Calculated properties

crystal, symmetry, system, functional, result
Nb3V2C2N3, #156, "Mo substituting for Nb (Mo_Nb) (site 1 of 3), sublattice concentration 1/12", r²SCAN+SOC, density of states within about 0.4 eV of the Fermi level 0.478 states/eV per atom
Ti2N, P-31m, "(10-10) surface, 11.8 Å film", HISS, density of states within about 0.2 eV of the Fermi level 0.392 states/eV per atom